{"compound": "face-centered cubic elemental ruthenium", "method": "revPBE", "N(E) within ~0.4 eV of E_F [states/eV per atom]": 1.082}
{"compound": "Ag3Ni", "system": "film with its surfaces parallel to the (111) planes, about 9 Å thick", "method": "LDA (VWN)", "calculated electronic band gap [eV]": 0.00}
{"compound": "cubic PbIn3Pd12", "space_group": "Im-3m, No. 229", "method": "MACE-MPA-0 (machine-learned potential)", "mean atomic volume [Å^3/atom]": 17.0}
{"compound": "trigonal ordered PbS0.5Te0.5", "space_group": "P3m1, No. 156", "system": "(11-20) surface, 4.3 Å film", "method": "DFT (PBE)", "VBM depth below vacuum [eV]": 4.77}